First-principles data

r2SCAN+rVV10 predicts that intermetallic Sc₂RhIn [Fm3̄m, #225] has a net magnetic moment μ of 0.00 μB/atom. r2SCAN+rVV10 predicts that BaAsF [P2₁/m, #11] has a net magnetic moment μ of 0.00 μB/atom. r²SCAN gives La4Pt3 [R-3c] a net magnetic moment μ of 0.00 μB/atom. r²SCAN predicts that intermetallic Mg₂IrCu₃ [R3̄m, #166] has a net magnetic moment μ of 0.00 μB/atom. r2SCAN+U predicts that LaNiB₃O₇ [Cmme, #67] has a net magnetic moment μ of 0.00 μB/atom. r2SCAN+U gives FeSb₃(PO₄)₆ [R3, #146] (remark: the magnetic order is undecided) a net magnetic moment μ of 0.15 μB/atom. r²SCAN gives intermetallic Y₁₂Ni₆In [Im3̄, #204] (remark: the magnetic order is undecided) a net magnetic moment μ of 0.10 μB/atom. optB86b-vdW gives BiAsTe₃ [R3m, #160] a net magnetic moment μ of 0.00 μB/atom. r²SCAN predicts that Mg₃MoO₆ (magnesium molybdenum oxide) [R3̄, #148] has a net magnetic moment μ of 0.00 μB/atom. r²SCAN predicts that BaDyCuTe3 [Cmcm] (remark: 4f moments left out) has a net magnetic moment μ of 0.00 μB/atom. r²SCAN gives Ba₃Mo₂O₇ (barium molybdenum oxide) [I4/mmm, #139] a net magnetic moment μ of 0.00 μB/atom. r²SCAN predicts that Sc₂MgN (scandium magnesium nitride) [P6₃/mmc, #194] has a net magnetic moment μ of 0.00 μB/atom. r2SCAN+rVV10 gives TlAgSe (thallium silver selenide) [Pnma, #62] a net magnetic moment μ of 0.00 μB/atom. r²SCAN gives tricadmium tellurate (Cd₃TeO₆) [P2₁/c, #14] a net magnetic moment μ of 0.00 μB/atom. r²SCAN predicts that BaSr2AlO4F [I4/mcm] has a net magnetic moment μ of 0.00 μB/atom. r2SCAN+rVV10 predicts that Cu₂HgSiTe₃Se [Cm, #8] has a net magnetic moment μ of 0.00 μB/atom.